Calculated properties

r2SCAN run on Ca4ZrTi3Si4O20 (P-1) finished: highest infrared-active longitudinal optical mode frequency = 1020 cm⁻¹
r2SCAN+SOC run on InSbSe (Cm) finished: intrinsic Seebeck coefficient at 600 K = -421 uV/K, intrinsic Seebeck coefficient at 900 K = -317 uV/K
HSE06+SOC run on Ba3In(BO3)3 (R-3), p-type carriers (remark: The holes are so heavy that they may hop rather than move in bands, which the calculation assumes) finished: maximum power factor per unit relaxation time (PF/τ) at 300 K = 7.9 ×10¹⁰ W/(m K² s), maximum power factor per unit relaxation time (PF/τ) at 600 K = 8.5 ×10¹⁰ W/(m K² s), maximum power factor per unit relaxation time (PF/τ) at 900 K = 8.1 ×10¹⁰ W/(m K² s)
r2SCAN run on Zn3BeO4 (I-42m) finished: mass-specific isochoric heat capacity at 298 K = 0.542 J/(g K)
r2SCAN run on α-MoB2 finished: peak center of the strongest Raman line = 857 cm⁻¹
r2SCAN run on SnNbF6 (C2/m) (remark: has imaginary modes) finished: lowest phonon frequency ω_min (imaginary shown as negative) = -257 cm⁻¹, high-frequency edge of the phonon DOS = 616 cm⁻¹, maximum longitudinal phonon frequency at the Gamma point = 609 cm⁻¹
r2SCAN run on Al4Sb2O9 (Pbam) finished: closest Al–O contact distance = 1.73 angstrom, closest Sb–O contact distance = 2.01 angstrom
r2SCAN+U run on Sr6YMn(BO3)6 (P-1), at a temperature of 600 K finished: phononic part of the thermal conductivity = 1.2 W/mK, lattice thermal conductivity κl in the absence of isotopic disorder = 1.3 W/mK, phonon thermal conductivity for a grain size of 100 nm = 1.2 W/mK, lattice contribution to the thermal diffusivity = 0.43 mm²/s, ρc_v = 2.91 MJ/(m³ K), Cv-weighted anharmonic phonon linewidth as % of frequency = 5.9